| crystal | case | functional | remark | result |
|---|---|---|---|---|
| amorphous In-Ga-Zn-O (In:Ga:Zn = 2:1:3) | O atom (neighbours Ga at 1.85 Å (which has 4 O), Ga at 1.86 Å (5 O), Zn at 1.91 Å (4 O)), quenched sample no. 1, free of defects, convolved with a 1 eV broadening function, energies calibrated on the observed peak of ZnO | LAK with a full core hole on r2SCAN geometries | such values missed their lab check; a learned potential made the glass | leading-edge position of the O K-edge XAS at σ_abs = 0.25 Mb 532.70 eV; intensity-weighted mean energy of the O K-edge absorption (528–548 eV) 539.01 eV; X-ray absorption peak energy E_p (O K edge, 1st of 4 peaks) 534.7 eV; hν at the 2nd of 4 O K-edge absorption maxima 538.1 eV; O K-edge XANES peak position (peak 3 of 4) 540.2 eV; oxygen K-edge absorption peak energy (4th of 4 peaks) 543.6 eV |
| amorphous In-Ga-Zn-O (In:Ga:Zn = 3:1:2) | O atom (bonded to 3 In and 1 Zn; 3.34 Å from the defect) at an O vacancy with one H 3.6 Å away (charge -1; as H on metal; the missing O was bonded to 3 In and 1 Ga; the metals nearest to the vacant site are Zn at 1.5 Å, Ga at 1.6 Å, In at 2.5 Å, Zn at 2.8 Å and Zn at 3.5 Å) | HSE06 on r2SCAN geometries | such values missed their lab check; a learned potential made the glass; it may ionize in a larger cell; metals trap two of the electrons, and in HSE06 such forms are almost never as stable as charge +1 | ¹⁷O NMR quadrupolar coupling parameter C_Q -3.76 MHz |
| otherwise passivated Si(001)-(2×1):H surface | reaction Si(SiH3)4(g) → Si(SiH3)3* + SiH3* (dissociative adsorption) at the two atoms of one dimer (bare Si and bare Si), 2.36 nm² surface cell | HSE06-D3(BJ)//r2SCAN+rVV10 | r2SCAN+rVV10 missed its lab check on barriers | E_act (adsorbed reactants → TS) 0.47 eV; transition-state energy relative to the separated reactants -0.42 eV; E_a,rev 2.83 eV; effective barrier (largest climb from any state to a later one along the reaction path) 0.47 eV |
| amorphous gallium zinc oxide with an atomic Ga:Zn ratio of 2:1 | Zn atom (bonded to 4 O; 3.24 Å from the defect) at an O vacancy holding one H (charge +1; as H on metal; the missing O was bonded to 3 Ga; nearest metals Ga at 1.6 Å, Ga at 2.2 Å, Ga at 2.7 Å, Zn at 3.2 Å and Ga at 3.5 Å) | DFT-r2SCAN | such values missed their lab check; a learned potential made the glass | electric quadrupole interaction constant C_Q(⁶⁷Zn) 13.3 MHz; electric-field-gradient (EFG) asymmetry η 0.51 |